| crystal | symmetry | method | result |
|---|---|---|---|
| monoclinic Au4SnGe2 | C2/m, no. 12 | r²SCAN | average Bader charge of Au -0.47 e; average Bader charge of Sn 0.78 e; average Bader charge of Ge 0.54 e |
| monoclinic CaPdSi | P2_1/c, no. 14 | r²SCAN | average Bader charge of Ca 1.39 e; average Bader charge of Pd -1.10 e; average Bader charge of Si -0.29 e |
| triclinic C8H20N14Ni | P-1, no. 2 | r2SCAN+rVV10 | average Bader charge of Ni 1.20 e; average Bader charge of C 0.54 e; average Bader charge of N -0.64 e; average Bader charge of H 0.17 e |
| Ga2GeO4F2 | Pnma | r²SCAN | average Bader charge of Ga 2.12 e; average Bader charge of Ge 2.52 e; average Bader charge of O -1.30 e; average Bader charge of F -0.78 e |
| K3Re2NCl10 | I4/mmm | r2SCAN+rVV10 | average Bader charge of K 0.89 e; average Bader charge of Re 2.04 e; average Bader charge of N -0.89 e; average Bader charge of Cl -0.59 e |
| tetragonal La4As3Se | I4/mmm, no. 139 | r2SCAN+rVV10 | average Bader charge of La 1.65 e; average Bader charge of As -1.73 e; average Bader charge of Se -1.41 e |
| tetragonal Ti5Ni4Zn | P4/mmm, no. 123 | r²SCAN | average Bader charge of Ti 1.25 e; average Bader charge of Ni -1.30 e; average Bader charge of Zn -1.03 e |
| monoclinic Ba2MgIn2P4 | C2/m, no. 12 | r2SCAN+rVV10 | average Bader charge of Ba 1.36 e; average Bader charge of Mg 1.63 e; average Bader charge of In 0.82 e; average Bader charge of P -1.50 e |
| α-pentatantalum trisilicide | I4/mcm, no. 140 | r²SCAN | average Bader charge of Ta 0.76 e; average Bader charge of Si -1.27 e |
| W2Rh9Zn | P4/mmm | r²SCAN | average Bader charge of W 1.16 e; average Bader charge of Rh -0.31 e; average Bader charge of Zn 0.48 e |
| orthorhombic La2Ni5Ir5 | Pmmm, no. 47 | r²SCAN | average Bader charge of La 1.63 e; average Bader charge of Ni -0.01 e; average Bader charge of Ir -0.64 e |
| monoclinic Sc5HfN4 | C2/m, no. 12 | r²SCAN | average Bader charge of Hf 2.10 e; average Bader charge of N -2.02 e |